InZrF5 in Imm2 by r2SCAN+SOC (remark: doubtful) → average electron effective mass 3.03 m_0